DFT results

Li19Sc4RhGa8 in F-43m, cubic | DFT-r2SCAN | shear modulus μ 18 GPa | modulus of elasticity in tension 47 GPa
ZnGa2SiAs4 in I-4 | DFT-r2SCAN | shear modulus μ 48 GPa | modulus of elasticity in tension 118 GPa
ZrSi2O6 in P-31m, trigonal | DFT-r2SCAN | shear modulus μ 151 GPa | modulus of elasticity in tension 381 GPa
RuAl3 in P42/mnm, tetragonal | DFT-r2SCAN | shear modulus μ 73.2 GPa | modulus of elasticity in tension 183 GPa